Compound & Space group & Functional & Remark & Harmonic average of the effective mass of holes over crystal directions [m_0] \\
\hline
ScRbS$_{2}$ & R3m & GGA-PBEsol & doubtful & 0.536 \\